1. V_O defect in the interface region of a-HfO2 on a-Al2O3, 4.1 Å into the amorphous Al2O3 from interface 1, at a site bonded to 3 Al, Fermi level at the VBM of amorphous HfO2, against O2 molecules: HISS (remark: one site in one model; a nearby site is lower; a lower state of another sort isn't counted; a lower structure may be missing; not checked against measurements) formation energy (charge +2) -2.08 eV
2. 3C-SiC in F-43m, interstitial C, net spin 1 μB at charge +1 and 2 μB at charge 0: HSE06 + one-dimensional multiphonon theory (remark: the spin is unsure; from an extrapolated curve; other routes probably dominate; such values missed their lab check badly, and real capture can be far faster) direct multiphonon capture cross-section at 300 K (hole capture at charge 0) 2.6e-20 cm², direct multiphonon capture cross-section at 150 K (hole capture at charge 0) 1.9e-20 cm², direct multiphonon capture cross-section at 450 K (hole capture at charge 0) 6e-20 cm², direct multiphonon capture coefficient at 300 K (hole capture at charge 0) 2.3e-13 cm³/s, activation energy of the capture cross-section near 300 K (hole capture at charge 0) 0.04 eV
3. an In dangling bond (backed by two As and one O) near the interface of Al2O3 on In-terminated InAs(001), 0.7 Å into the InAs from interface 2, the lower cation-terminated (001) face of InAs against Al2O3, total charge 0, reaction: among the atoms of In• + HF, a step that breaks In-As and F-H and forms In-O, In-H and Al-F: RPBE (remark: one path at one site in one model; a more direct path may be much lower; not checked against measurements) forward barrier 0.06 eV
4. surface reaction MoBr4(ad) → MoBr3(ad) + Br(ad) on the Si termination of tetragonal MoSi2(112) in the presence of preadsorbed Si (16.9 atoms per nm²), 1.24 nm² cell: harmonic transition-state theory on rev-vdW-DF2 (remark: this method missed its lab check on clean surfaces' barriers; the surface itself rearranges; the layer rearranges into a lower form than its reference; an adsorbed state may be short-lived; the layer has a lower arrangement that the search missed; the saddle has no imaginary mode on a rigid slab; counts from the reactant's rearranged layer; may be too fast, as any rise to the separated fragments isn't counted) log10 of the forward rate constant in s⁻¹ (200 °C) 10.4, log10 of the forward rate constant in s⁻¹ (300 °C) 10.8, log10 of the forward rate constant in s⁻¹ (400 °C) 11.0
5. Si-H cleavage, Si(CH3)3-H cluster for H-rich SiC or SiCO, HF2⁻, aqueous, 3 further explicit waters, etchant at 1 mol/L, direct path with no adduct: PBE0-D3(BJ)/SMD//B3LYP-D4 (remark: this method missed its lab check; the change with temperature is unreliable) log10 of the Eyring rate per bond in s⁻¹ (80 °C, 1 mol/L of etchant) -3.2
6. amorphous In-Ga-Zn oxide (In:Ga:Zn = 2:1:2), O atom (bonded to 2 In and 2 Zn; 3.22 Å from the defect) (the lower in coupling of 2 such) at an O vacancy holding two H (charge 0; as two H on metals; the missing O was bonded to 2 In and 1 Zn; nearest metals Zn at 2.0 Å, In at 2.1 Å, Zn at 2.9 Å, In at 3.1 Å and Zn at 3.4 Å): HSE06 on r2SCAN geometries (remark: such values missed their lab check; a learned potential made the glass; includes a lasting rearrangement of the glass) quadrupole coupling C_Q of ¹⁷O 3.39 MHz
7. monoclinic ZrO2 in P21/c, La on Zr's site next to Ta on Zr's site, charge +1, spin 1/2, about C1 symmetry, nucleus: Ta with 7 O at 1.90 to 2.33 Å, part of the defect, 2.12 Å from the atom with the most spin: HSE06 (remark: transition-metal guests' couplings missed their lab check; a lower, rearranged state exists; the PAW potential made test molecules' isotropic parts too large; the isotropic part lacks core polarization; in a test radical the isotropic part was over 25% off the all-electron value) principal ¹⁸¹Ta hyperfine value (smallest in size) -64.3 MHz, principal ¹⁸¹Ta hyperfine value (middle in size) -70.0 MHz, principal ¹⁸¹Ta hyperfine value (largest in size) -75.4 MHz
8. amorphous Ga-Zn-O with Ga:Zn = 5:1, Ga atom (bonded to 5 O; 3.12 Å from the defect) at interstitial H (charge -1; as a hydroxyl; nearest metals Ga at 2.2 Å, Zn at 2.5 Å, Ga at 2.5 Å, Ga at 2.7 Å and Ga at 3.1 Å): LAK on r2SCAN geometries (remark: such values missed their lab check; a learned potential made the glass; metals trap two of the electrons; includes a lasting rearrangement of the glass) quadrupole coupling C_Q of ⁷¹Ga -17.4 MHz
9. amorphous In2O3, O atom (bonded to 3 In; 3.58 Å from the defect) at an O vacancy with one H 2.8 Å away (charge -1; as H on metal; the missing O was bonded to 4 In; the metals nearest to the vacant site are In at 1.8 Å, In at 2.1 Å, In at 2.1 Å, In at 2.6 Å and In at 3.7 Å): r2SCAN (remark: not checked against measurements; a learned potential made the glass; it may ionize in a larger cell; metals trap two of the electrons, and in HSE06 such forms are almost never as stable as charge +1; without the cell's charged background, about 0.2 eV higher per unit of positive charge; with the core hole its sign may differ) initial-state O 1s binding-energy shift (relative to its element's mean in the defect-free film) -0.20 eV, initial-state O 1s binding-energy shift (relative to the same atom without the defect) -0.10 eV
10. amorphous InGaZnO4, H on metal at interstitial H (charge -1): HSE06 on r2SCAN geometries (remark: such values missed their lab check, which had only other elements; a learned potential made the glass; some sites aren't minima in HSE06; some sites include a lasting rearrangement of the glass; most sites probably have a lower form) size of the quadrupole coupling C_Q of ²H (mean over the 10 sites where it's bonded to 2 In) 0.059 MHz, size of the quadrupole coupling C_Q of ²H (mean over the 13 sites where it's bonded to 1 In and 1 Zn) 0.067 MHz
11. amorphous In-Ga-Zn-O (In:Ga:Zn = 10:1:1), In atom (bonded to 5 O; 3.94 Å from the defect) at interstitial H (charge +1; as a hydroxyl; nearest metals In at 2.5 Å, In at 2.6 Å, In at 2.6 Å, In at 2.7 Å and In at 3.2 Å): LAK on r2SCAN geometries (remark: such values missed their lab check, which had only other elements; a learned potential made the glass) quadrupole coupling C_Q of ¹¹⁵In 153 MHz
12. Si(001)-(2×1):H surface (termination intact outside the sites involved), band of the antisymmetric Ge-H stretch of GeH2 bonded to Ge and Si (one mode per cell) at the reacting site after the step Ge2H6(g) → Ge2H5* + H* (at the two atoms of one dimer (bare Si and bare Si)), 2.4 nm² cell: PBEsol (remark: not checked against measurements; the product may have lower forms; rough, from few k-points) infrared intensity (per cell, summed over both in-plane directions) 130 km/mol
13. sapphire (aluminum(III) oxide), Hf_Al–Ca_Al complex, in its lowest form at each charge: HSE06 (remark: not checked against measurements) relaxation volume (charge -1, Fermi level at the valence band top) 24.4 Å³, relaxation volume (charge -1, Fermi level at the conduction band bottom) 16.2 Å³
14. non-crystalline Ga2O3, O atom (bonded to 3 Ga; 3.43 Å from the defect) at an O vacancy holding two H (charge +2; as one H on metal and a hydroxyl; the missing O was bonded to 3 Ga; nearest metals Ga at 1.9 Å, Ga at 2.3 Å, Ga at 2.5 Å, Ga at 2.7 Å and Ga at 2.9 Å): LAK on r2SCAN geometries (remark: such values missed their lab check; a learned potential made the glass) quadrupole coupling C_Q of ¹⁷O 4.92 MHz
15. F-covered Ge(001)-2×1, reaction H2(g) + F* → H* + HF(g) (exchange with a surface group; the two bonds swap partners) at a surface Ge atom, 2.56 nm² cell: ωB97M-V//r2SCAN+rVV10 with a CCSD(T) cluster correction (remark: not checked against measurements) activation barrier (from the adsorbed state) 1.79 eV, transition-state energy (relative to the separated reactants) 1.67 eV, reverse barrier (from the adsorbed products) 2.25 eV, overall barrier (largest rise from any state to a later one, desorption included) 1.79 eV
16. a shorted capacitor of polar (Pca21) Hf0.5Zr0.5O2 (001) between Au(111) electrodes, 8 cation planes thick, ordered alloy, fcc Au strained to fit the film, abrupt single-domain model, polarization counted from cubic fluorite, polarized from bottom to top, with one O moved from the film's outermost layer into the electrode at the top interface, one per 79 Å², neutral cell, planes counted from the interface that the polarization points away from: r2SCAN+rVV10 (remark: not checked against measurements; an electrode reconstructed; the defect may be spread over several sites) out-of-plane polar cation-anion offset in cation plane 2 0.35 Å, out-of-plane polar cation-anion offset in cation plane 3 0.27 Å, out-of-plane polar cation-anion offset in cation plane 4 0.28 Å, out-of-plane polar cation-anion offset in cation plane 5 0.29 Å, out-of-plane polar cation-anion offset in cation plane 6 0.30 Å, out-of-plane polar cation-anion offset in cation plane 7 0.31 Å
17. magnesium in place of an zirconium atom in amorphous Ru50Zr50, mean over sites: RPBE on r2SCAN geometries (remark: not checked against measurements; a learned potential made the glass; only 1 site gave a value; sites were chosen for an easy hop of the host's atom) binding energy to a neighbouring Zr vacancy (positive if they attract) 0.01 eV, barrier to hop into a neighbouring Zr vacancy 0.21 eV
18. monoclinic hafnium(IV) oxide, Ni_i, net spin 1 μB at charge -1 and 0 μB at charge -2: HISS (remark: one charge is never the lowest (negative U); a lower electronic state was found; one vibration describes it poorly; such values missed their lab check) Huang Rhys factor (charge -1, from the geometry of charge -2) 58, effective phonon energy (charge -1, along the -1/-2 configuration coordinate) 30 meV, Huang Rhys factor (charge -2, from the geometry of charge -1) 54, effective phonon energy (charge -2, along the -1/-2 configuration coordinate) 23 meV
19. hydroxylated rutile SnO2(110), with 4.7 terminal OH and 4.7 bridging OH per nm², ordered monolayer of the silanetriol C10H7F17O3Si (O-H* + R-Si(OH)3 → O-Si(OH)2R* + H2O, R = 1H,1H,2H,2H-perfluorodecyl), 2.33 molecules per nm², 1 per cell: BEEF-vdW on rev-vdW-DF2 geometries (remark: this kind of calculation missed its lab check; sensitive to the slab's thickness; such changes were mostly too negative; the silanes aren't cross-linked) change in work function on coating (the step in the vacuum level, with no band bending) 1.36 eV
20. amorphous Al2SiO5, reaction Si-O + HCl → Si-Cl + H-O of one molecule with one Si-O bond, at one 1.57 Å bond picked for a low transition state, with the attacked Si bonded to 4 O, and the leaving O to 1 Si and 1 Al at an angle of 134° to the bond: r2SCAN+rVV10 (remark: this method missed its lab check on reaction energies; a learned potential made the glass; other bonds change too; the search is unsure in glasses with a metal; the attacked bond doesn't fully break; includes a lasting rearrangement of the glass) free energy of reaction (each gas at 1 bar, 25 °C) 0.79 eV, free energy of reaction (each gas at 1 bar, 400 °C) 1.38 eV, free energy of reaction (each gas at 1 bar, 900 °C) 2.15 eV
21. GaN(0001) with three Cl for every four top Ga atoms, one impact of a neutral 25 eV Ar atom, incident along the normal, aimed at a point 0.1 Å from the middle of the widest gap between the top atoms, on a line that passes 0.89 Å from Ga 0.1 Å below the top and 0.96 Å from N 0.7 Å below the top, slab at 0 K, depths below the host's highest atom, negative above it: r2SCAN molecular dynamics (remark: one trajectory, not a mean) gain in potential energy (at 1.2 fs) -0.03 eV, gain in potential energy (at 7.1 fs) 0.10 eV, gain in potential energy (at 13 fs) 0.83 eV, gain in potential energy (at 19.1 fs) 2.83 eV, gain in potential energy (at 25.6 fs) 5.16 eV, gain in potential energy (at 32.5 fs) 6.46 eV
22. amorphous In-Zn-O with In:Zn = 1:5, O atom (bonded to 2 In and 3 Zn; 3.36 Å from the defect) at interstitial H (charge -1; as a hydroxyl; nearest metals Zn at 2.5 Å, Zn at 2.5 Å, Zn at 2.6 Å, Zn at 2.7 Å and In at 2.9 Å): LAK on r2SCAN geometries (remark: such values missed their lab check; a learned potential made the glass; it may ionize in a larger cell; metals trap two of the electrons, and in HSE06 such forms are almost never as stable as charge +1; includes a lasting rearrangement of the glass) quadrupole coupling C_Q of ¹⁷O -1.65 MHz
23. α-cristobalite SiO2(101) with a single-silanol density of 4.9 nm⁻², band of the O-H stretch of weakly hydrogen-bonded OH bonded to Si (the higher in wavenumber of 2 such; one mode per cell) at the reacting site before the step O-SiMe3* + AlMe2(OiPr) → O-AlMe(OiPr)* + SiMe4 (earlier: SiMe3(NMe2) binds at O-H and loses NMe2 as HNMe2), 1.6 nm² cell: r2SCAN+rVV10 (remark: such values missed their lab check in r2SCAN+rVV10) harmonic wavenumber 3760 cm-1, harmonic wavenumber with D in place of H 2739 cm-1
24. polar Pca2₁ phase of ZrO2 with 6.25 cat.% Sr and 6.25 cat.% W, stress-free, one quasi-random Zr28Sr2W2O64 cell: HSE06 on r2SCAN+rVV10 geometries (remark: not checked against measurements) calculated band gap (counting any defect levels) 4.04 eV